formula, symmetry, functional, result
NiInGe, #57, DFT (r2SCAN), calculated energy gap 0.0 eV
GeSb2Se7, P-1, r2SCAN+rVV10, average volume per atom 30 Å3/atom
SrMg2In2N4, #83, DFT (r2SCAN), calculated energy gap 1.1 eV
W3SiN5, P-6m2, DFT (r2SCAN), average volume per atom 10 Å3/atom
Zr3O5(O2), #14, r2SCAN+rVV10, average volume per atom 11 Å3/atom
W4Si3, #99, DFT (r2SCAN), magnetic moment per atom 0.0 μB per atom
In5AsP4, #82, r2SCAN+rVV10, magnetic moment per atom 0.0 μB per atom
MnHfN2, #156, DFT (r2SCAN), ΔHf -1.3 eV atom⁻¹